First-principles data

crystal	case	functional	remark	result
reaction Ru(acac)3(g) + SiH3CH3(g) → RuSi(s) + 2 CH2CCCCH2(g) + 6 CO(g) + 19/2 H2(g)	acac: acetylacetonate	optB88-vdW//rev-vdW-DF2	this method missed its lab check, putting depositions too far uphill	ΔE_rxn (electronic) 16.03 eV; reaction Gibbs energy at 200 °C with all gaseous species at partial pressures of 1 bar 3.10 eV; reaction Gibbs energy at 300 °C with all gaseous species at partial pressures of 1 bar 0.89 eV; reaction Gibbs energy at 400 °C with all gaseous species at partial pressures of 1 bar -1.32 eV
Er-doped m-Hf0.5Zr0.5O2 (P21/c), 6.25 cat% Er, with 1.56% compensating O vacancies	on a (111) polar-phase template at 0% epitaxial strain, in its own energetically favored orientation, one Hf15Zr15Er2O63 quasirandom configuration	GGA-PBEsol	not checked against measurements; the monoclinic phase is strongly distorted	shortest pseudocubic lattice parameter 5.091 Å; intermediate pseudocubic lattice constant 5.185 Å; long-axis lattice parameter of the pseudocubic cell 5.379 Å
sinoite (Si2N2O)	vacant silicon site, charge -1, spin 1/2, about C1 symmetry, nucleus: Si with 1 O at 1.63 Å and 3 N at 1.72 to 1.73 Å, 3.7 Å from the atom with the most spin	PBEsol on HSE06 geometries	this charge is never the stable one	N↑ − N↓ in the atom's Voronoi cell 0.001 electrons
one fluorine atom introduced into the amorphous W2N structure	in one cell, at the most stable site, with nearby atoms W 2.14, W 2.29, N 2.39, W 2.51, W 2.61, W 2.70 Å away	r²SCAN	a most stable site has a host atom moved to another place, and a lower one may have been missed; a learned potential made the glass	Bader charge on F -0.79 e; approx. partial volume V_F 6.4 Å³; max. displacement u_max of the host atoms (reached by N) 2.37 Å
bare monoclinic HfO2(-111)	ordered monolayer of the amine C8H19N (R-NH2 → RNH2*, R = octyl), 2.29 molecules per nm², 1 per cell	r2SCAN+rVV10 on rev-vdW-DF2 geometries	this kind of calculation missed its lab check; such changes were mostly too negative	Φ_coated − Φ_uncoated (step in E_vac at zero band bending) -1.52 eV
gas-phase reaction In(NMe2)3 + H2S → In(NMe2)2(SH) + HNMe2	-	transition-state theory on CCSD(T)//ωB97M-V	not checked against measurements; the reactants first form a complex; the barrier from the reactants' complex may be much higher	log10 k_eff (s⁻¹) per molecule at 100 Pa co-reactant pressure and 200 °C 4.9; log10 k_eff (s⁻¹) per molecule at 100 Pa co-reactant pressure and 300 °C 4.4; log10 k_eff (s⁻¹) per molecule at 100 Pa co-reactant pressure and 400 °C 4.1
a Ga dangling bond (backed by two Sb and one O) near the interface of Al2O3 on Ga-terminated GaSb(001)	0.2 Å into the GaSb from interface 1, the upper cation-terminated (001) face of GaSb against Al2O3, total charge 0, reaction: Ga• + H2 → Ga-H + H	r2SCAN+rVV10	one path at one site in one model; the released atom ends up bonded, not free; the products have a lower arrangement; not checked against measurements	ETS − EFS 0.76 eV; energy of the final state relative to the initial state 0.48 eV
wurtzite Al0.75Sc0.25N co-doped with Mg (8.33% of cation sites) and Hf (8.33% of cation sites)	zero external stress, random alloy modelled by one Al28Sc12Hf4Mg4N48 SQS	LDA	-	static k value perpendicular to the c-axis at fixed strain 9.85; ε∥(0) for E ∥ c at fixed strain 14.78
(0001) LaF3	reaction La* + CO(g) → La(CO)* at a top La atom (originally bonded to 9 F), simulation cell with a 1.33 nm² cross-section parallel to the surface	RPBE//r2SCAN+rVV10	not checked against measurements	reaction energy of the ligand's uptake -0.02 eV
the gas-phase dissociative ionization e⁻ + CF3CH2I → CH2ICF2 + F⁺ + 2 e⁻	parent molecule: 1,1,1-trifluoro-2-iodoethane	ωB97M-V//ωB97X-D3(BJ)	-	thermodynamic threshold energy at 0 K 22.66 eV
an extra Pb atom in fluorosilicate glass (SiOF) with 7% F	charge 0, mean over cells' lowest sites	r2SCAN+rVV10 on r2SCAN geometries	not checked against measurements; the glass is a bond-switching model	heat of solution relative to bulk Pb 2.45 eV; solution energy relative to a free Pb atom -0.65 eV
V_O with 2 N substituted for 2 adjacent O near the amorphous SiO2/amorphous InGaZnO4 interface (model 2)	0.5 angstroms inside the InGaZnO4 (amorphous) from interface 1	HSE06	one site in one model	total spin magnetic moment (q = +2) 0.00 μ_B
Cl-Si(100)(2×1) with one Si-Cl bond on each dimer atom	one impact of a neutral 5 eV H atom, incident along the normal, on a line that passes 1.91 Å from Si 1.2 Å below the top and 0.14 Å from Si 2.5 Å below the top, slab at 0 K, depths below the host's highest atom, negative above it	r2SCAN molecular dynamics	one trajectory, not a mean	increase in potential energy at t = 40.2 fs 0.56 eV; increase in potential energy at t = 80.5 fs 0.51 eV
gaseous RhC16F6H20N4, the monomer of Rh2(C8H10F3N2)4 (C8H10F3N2 has SMILES CC(C)(C)c1cc(C(F)(F)F)[n-]n1)	from the crystal with space group I41/a, 2 formula units per primitive cell, an ordered model of a disordered crystal	rev-vdW-DF2	-	electric dipole moment 0.09 D
amorphous Al2O3 with 7.2 OH/nm²	MoO2Br2 adsorbed, cell footprint 1.11 nm²	transition-state theory on HSE06-D3(BJ)//r2SCAN+rVV10	not checked against measurements; includes a surface proton's move; one patch of a glass that a learned potential made; the slab has a lower form	Ea(molecular desorption, 250 °C) in the Arrhenius rate law 1.79 eV; log10 of the molecular desorption rate constant in s⁻¹ at 150 °C -3.0; log10 of the molecular desorption rate constant in s⁻¹ at 250 °C 1.1; log10 of the molecular desorption rate constant in s⁻¹ at 350 °C 3.8; log10 of the molecular desorption rate constant in s⁻¹ at 450 °C 5.8
gas-phase DEA reaction GeBrI + e⁻ → GeI + Br⁻	-	CCSD(T)//ωB97X-D3(BJ)	not checked against measurements	thermodynamic threshold energy at 0 K 0.03 eV